Simulation summary

Hg in Al8Ga28N36
functional: HSE06 multiphonon capture (equal parabolas, linear coupling) plus radiative capture
log10 of the hole capture coefficient: -11.5 cm³/s